Computed values

Calculations on stannite Cu2BeSnSe4 with r²SCAN+rVV10 yield a magnetic moment of 0.00 μB/atom.

Calculations on rhombohedral IrCu3 (R-3m, No. 166) with DFT (r2SCAN) yield a density of 12.80 g/cm³, an energy above competing phases of 53 meV/atom, a cohesive energy of 4.65 eV/atom and a states at Fermi level of 0.51 per eV per atom.

Calculations on the monoclinic ordered Sr0.2Ca0.8O(101) surface (C2/m, No. 12) (atoms: as cut) with band alignment in G0W0 (on r²SCAN's bands) yield an ionisation energy by G0W0 of 5.89 eV and an electron affinity by G0W0 of -0.39 eV.

Calculations on monoclinic Sc36Co13In5 (C2/m, No. 12) with DFT (r2SCAN) yield a volume of 20.1 Å³/atom.

Calculations on tetragonal La2Bi (I4/mmm, No. 139) with r²SCAN+rVV10 yield a surface energy of the lowest termination of the easiest face of 0.77 J/m² and a work function of the lowest termination of the easiest face of 2.44 eV.

With hybrid DFT (HSE06), we obtain for 1T-HfS2 (P-3m1, No. 164) a theoretical band gap of 1.76 eV. As measured, it has a band gap of 1.96 eV (n-type).

With DFT (r2SCAN), we obtain for interstitial S in Sc3GaN (Pm-3m) a binding energy of one added S atom of 0.20 eV, a volume that one added S atom takes up of 16.5 Å³ and a change of the cell's net moment with one S atom added of 0.00 μB.

With DFT (r2SCAN), we obtain for the (010) surface of LaGe2 (Cmmm) an adsorption energy of whole H2O in r2SCAN of -0.96 eV.

With r²SCAN0, we obtain for rhombohedral Ba24Sr7PrO32 (R3m, No. 160) a volume of 20.1 Å³/atom.

Calculations on fluorine dissolved at low concentration in hexagonal Hf2InN (P63/mmc, No. 194) with DFT (r2SCAN) yield a heat of solution of F on N's site of -1.68 eV, a heat of solution of F on N's site at saturation of 3.34 eV and a change of volume by one atom of F on N's site of 4.5 Å³.

With DFT (r2SCAN), we obtain for orthorhombic BaTiGeSi2O9 (Ama2, No. 40) a volume of 13.8 Å³/atom.

With r²SCAN+rVV10, we obtain for monazite-type LaAsO4 (P21/c) a density-of-states mass of the electrons of 0.54 mₑ, a density-of-states mass of the holes of 3.55 mₑ, an electrons' least distance to the next band, among the states near their edge of 0.41 eV, an electron mass in the lightest direction of 0.53 mₑ, an electron mass in the heaviest direction of 0.59 mₑ and a distance from the electrons' edge to the other spin's of 0.00 eV.